Calculated properties

| crystal | space group | case | functional | result |
|---|---|---|---|---|
| In2Hf | P4/mmm | Ge_In center, 1 in every 16 substituted | GGA-PBEsol | density of states within about 0.4 eV of the Fermi level 0.662 states/eV per atom |
| ordered Ge1.5Si2.5C3 | Cm | neutral V_Ge center (next to 3 C), 42-site supercell | r²SCAN | density of states within about 0.4 eV of the Fermi level 0.167 states/eV per atom |
| AlIrSc2 | Fm-3m | - | r²SCAN+SOC | density of states within about 0.4 eV of the Fermi level 0.349 states/eV per atom |
| TaIr | P4/mmm | Nb substituting for Ta, 25% Nb | WC | density of states within about 0.4 eV of the Fermi level 0.776 states/eV per atom |
| HfZr3Se4Te4 | Cm | - | HSE06+D3(BJ) | density of states within about 0.4 eV of the Fermi level 0.130 states/eV per atom |
| Ti7NbN8 | R-3m | - | HSE | density of states within about 0.4 eV of the Fermi level 0.331 states/eV per atom |
| Pd3Pt3Rh | R-3 | - | GGA-PBEsol | density of states within about 0.4 eV of the Fermi level 1.598 states/eV per atom |
| Fe9Co2Pt | P4/mmm | Ni substituting for Co, 1 in 4 | HSE | density of states within about 0.4 eV of the Fermi level 0.300 states/eV per atom; spin polarisation near the Fermi level -32.13 %; net spin moment of the cell 59.99 μB; largest spin moment on one atom 3.214 μB |
| Pt2YMg4 | P42/mnm | neutral Mg_Y center, 28-site supercell | rev-vdW-DF2 | density of states within about 0.4 eV of the Fermi level 0.442 states/eV per atom |
| GaRhRuTa | I-4m2 | Zn_Ga center, 1 in every 8 substituted | r²SCAN+SOC | density of states within about 0.4 eV of the Fermi level 0.311 states/eV per atom |
| phi-In2Ag | I4/mcm | Na_Ag center, dopant: Na, 12.5% | GGA-PBEsol | density of states within about 0.4 eV of the Fermi level 0.394 states/eV per atom |
| NbCoNiAl | F-43m | neutral Ni vacancy, 32-atom cell | TM | density of states within about 0.4 eV of the Fermi level 0.730 states/eV per atom; spin polarisation near the Fermi level -32.41 %; net spin moment of the cell 9.68 μB; largest spin moment on one atom 1.077 μB |